Calculated properties

hybrid DFT (HSE06) predicts that TaMoIr2 in I-4m2 (on the lattice of TaFeIr2) has a calculated bandgap of 0.00 eV. HSE12s gives Ag2ZnGeS3Se in Cm (remark: without LO-TO splitting) a highest phonon wavenumber at q = 0 (without LO–TO splitting) of 383 cm-1. BLYP gives LiRh6Si4 in P-6m2 a ΔEf of -0.66 eV per atom. DFT (LDA) predicts that beta-Sn in I41/amd (+2% biaxial strain in the (110) plane) has a lowest Γ-point phonon frequency excluding acoustic modes (imaginary reported as negative) of 46.85 cm-1. DFT (r2SCAN) gives MgSnCu3Ag in R3m a volume of 15.5 Å³ per atom. hybrid DFT (HSE06) gives RaSrF2 in R-3m an elastic stiffness constant C13 of 20.34 GPa, an elastic stiffness constant C33 of 56.15 GPa, an elastic stiffness constant C44 of 16.68 GPa, a ν (Hill average) of 0.299, a longitudinal acoustic velocity (polycrystalline average) of 3.307 km/s and a polycrystalline shear wave velocity of 1.771 km/s. HSEsol predicts that YPd2Al3 in P6/mmm has a DOS within ~0.2 eV of EF of 0.336 states/eV per atom. DFT (PBEsol) predicts that Al2LaCu in F-43m has a ΔEf of -0.20 eV per atom. r2SCAN+D3(BJ)-ATM predicts that SrLaNaSSe2 in Cmcm has a ΔEf of -2.04 eV per atom. DD-r2SCANH gives Ba2MgSb2 in Cmc21 (on the lattice of Ba2MgBi2) a calculated min. direct gap of 1.806 eV. PET-MAD-S 1.6 (machine-learned potential) predicts that Al2LaPtGa in I4mm has a lowest Γ-point phonon frequency excluding acoustic modes (imaginary reported as negative) of 77.05 cm-1. HSE06+D3 predicts that Hf2ZrSSe5 in Cm has a density ρ of 6.399 g/cm3, an average nearest-neighbor distance ⟨dNN⟩ of 2.603 Å, a lattice parameter a of 6.456 Å, a lattice constant b of 11.18 Å, a c of 6.295 Å and a β (conventional cell) of 90.06 °. DFT (r2SCAN) gives CuSnBi in F-43m a ΔEf of 0.16 eV per atom. PET-OMat-S (machine-learned potential) predicts that Co7Al in Fm-3m (-1.5% strain applied along the [001] axis) has an energy difference ΔE with respect to the unstrained lattice of 0.676 meV per atom and a uniaxial tensile stress (negative in compression) of -1.320 GPa. hybrid DFT (HSE06) gives TiSiO4 in C2221 a calculated min. direct gap of 5.952 eV. PET-OMAD-S (machine-learned potential) gives stannite-type Cu2CdSiTe4 a lowest Γ-point phonon frequency excluding acoustic modes (imaginary reported as negative) of 40.25 cm-1.